First-principles data

We ran r2SCAN with semicore states on an In atom (bonded to 6 O at 2.13 to 2.36 Å) in amorphous InGaZnO4 (cooled at 270 K/ps) (defect-free, quenched sample 7) (remark: such values missed their lab check, which had only other elements; a learned potential made the glass) and found that its ¹¹⁵In C_Q is -211 MHz.

When a surface O atom (bonded to Si, and to Si of the adsorbate; level with the adsorbate-free surface's top heavy atom) beside the adsorbed product of the step O-H* + SiH(NMe2)3 → O-Si(NMe2)3* + H2 on α-cristobalite SiO2(101) with 4.9 single silanols per nm² (coverage 0.61 per nm²) is calculated with r2SCAN ΔSCF on r2SCAN+rVV10 geometries (remark: its lab check passed, but had no case like this; the product may have lower forms), the O 1s XPS binding energy referred to the vacuum level of the surface before adsorption and calibrated to a single measured peak is 537.52 eV, the O 1s relative binding energy (substrate line set to zero) is -0.46 eV, the O 1s XPS shift due to initial-state effects, measured from the substrate's own peak is -0.31 eV and the screening component of the substrate-referenced oxygen 1s binding-energy shift is -0.15 eV.